Calculated properties

PBEsol run on anatase HfO2 (space group I41/amd), +1% uniaxial strain along [001] finished: lowest optical phonon at the zone centre (negative if imaginary) = 116.0 cm⁻¹, mean lattice thermal conductivity at 300 K = 16.49 W/(m K), lattice thermal conductivity across the c axis at 300 K = 20.27 W/(m K), lattice thermal conductivity along the c axis at 300 K = 8.921 W/(m K), mean lattice thermal conductivity at 300 K with a single isotope of each element = 16.55 W/(m K) [experiment: unstrained HfO2 (phase not stated): thermal conductivity = 1.73 W/(m K) (ceramic, density 9.0 g/cm3), thermal conductivity = 1.73 W/(m K) (ceramic)]
r²SCAN-L run on Ga₄AlP₅ (space group Imm2, orthorhombic) (remark: doubtful: it includes the strain energy of another functional's geometry) finished: formation energy = -0.55 eV/atom